Simulation summary

We ran PBEsol on HSE06 geometries on a pair made of Si-site As and C-site N in 4H-silicon carbide (4H polytype, charge +1, spin 1/2, on the hexagonal site of C and the quasi-cubic site of Si, about Cs symmetry, nucleus: C with 3 Si at 1.88 to 1.90 Å and 1 As at 1.92 Å, 1.92 Å from the atom with the most spin) and found that its carbon-13 contact hyperfine coupling is 8.72 MHz, its b(¹³C) (where A∥ = a + 2b) is 5.95 MHz and its site spin magnetisation (Voronoi-cell integration) is 0.062 electrons.
When N on C's site next to a vacancy of C in C [Fd-3m] (charge -1, spin 1, about C3v symmetry, nucleus: C with 4 C at 1.53 to 1.55 Å, 2.44 Å from the atom with the most spin, mean of 3 alike) is calculated with DFT-HSE06, the carbon-13 contact hyperfine coupling is 13.7 MHz, the b(¹³C) (where A∥ = a + 2b) is 1.78 MHz, the site spin magnetisation (Voronoi-cell integration) is 0.027 electrons, the PAW-sphere s spin population of the atom is 0.004 electrons and the PAW-sphere p spin population of the atom is 0.017 electrons.